K3SbBi2O9 in P4/mmm
functional: PBEsol
volumetric mass density: 6.259 g/cc
average nearest-neighbor distance ⟨dNN⟩: 2.214 Å
cell parameter a: 4.136 Å
unit-cell edge length c: 12.42 Å
average distance from the Sb site to its 6 nearest neighbors: 2.030 Å

lithium carbonate (Li2CO3) in No. 194
functional: r2SCAN
volumetric mass density: 2.181 g/cc
average nearest-neighbor distance ⟨dNN⟩: 1.607 Å
cell parameter a: 4.888 Å
unit-cell edge length c: 5.436 Å
average distance from the Li site to its 6 nearest neighbors: 2.249 Å
experiment: Li2CO3 (C2/c): density = 2.11 g/cm³ (273 K)

luzonite-type In3GaAs4 in P-43m
functional: PBEsol
volumetric mass density: 5.527 g/cc
average nearest-neighbor distance ⟨dNN⟩: 2.540 Å
cell parameter a: 5.986 Å
average distance from the As site to its 4 nearest neighbors: 2.593 Å

TaNbC2 in P-6m2
functional: PBEsol
volumetric mass density: 9.585 g/cc
average nearest-neighbor distance ⟨dNN⟩: 2.126 Å
cell parameter a: 3.682 Å
unit-cell edge length c: 4.396 Å
average distance from the C site to its 4 nearest neighbors: 2.144 Å

BaCdSn2O6 in No. 146
functional: PBE
volumetric mass density: 6.428 g/cc
average nearest-neighbor distance ⟨dNN⟩: 2.169 Å
cell parameter a: 5.683 Å
unit-cell edge length c: 16.16 Å
average distance from the Ba site to its 6 nearest neighbors: 2.721 Å

KSrHfBiO6 in No. 216, +0.75% biaxial strain in the (001) plane
functional: PBEsol
volumetric mass density: 7.093 g/cc
average nearest-neighbor distance ⟨dNN⟩: 2.236 Å
minimum first-shell distance around Bi: 2.070 Å
longest Bi bond length in the first coordination shell: 2.093 Å
(001) out-of-plane strain: -0.293 %

CaLi2 in No. 74
functional: PBEsol
volumetric mass density: 1.097 g/cc
average nearest-neighbor distance ⟨dNN⟩: 3.051 Å
cell parameter a: 4.886 Å
b lattice parameter: 7.798 Å
unit-cell edge length c: 8.575 Å
average distance from the Li site to its 4 nearest neighbors: 2.894 Å

sodium hexafluoroindate (Na3InF6) in No. 14
functional: r2SCAN
volumetric mass density: 3.747 g/cc
average nearest-neighbor distance ⟨dNN⟩: 2.130 Å
cell parameter a: 5.589 Å
b lattice parameter: 5.830 Å
unit-cell edge length c: 9.711 Å
interaxial angle β in the conventional cell: 123.5 degrees